We ran r2SCAN on the (201) surface of Zr2Ti2C3 [C2/m] and found that its work function is 3.41 eV.
We ran PBEsol on the (100) facet of In1 Pr2 Pt2 [P4/mbm] and found that its work function is 3.77 eV.
When the (0001) facet of Mo1 Os3 [P6₃/mmc] is calculated with r2SCAN, the work function is 4.91 eV.
We ran r2SCAN on the (130) facet of C1 Si1 Ta3 [Cmcm] and found that its work function is 4.29 eV.
When the (201) facet of Pt1 Si1 Sr1 [P2₁3] is calculated with r2SCAN, the work function is 3.45 eV.
We ran r²SCAN+rVV10 on the (111) facet of Cu1 Ge4 Hf2 [Cmcm] and found that its work function is 4.37 eV.
We ran r2SCAN on the (10-10) facet of C2 Ga1 V3 [P6₃/mmc] and found that its work function is 4.25 eV.
We ran r2SCAN on the (041) facet of Cu3 La2 Pt4 [Cmce] and found that its work function is 3.70 eV.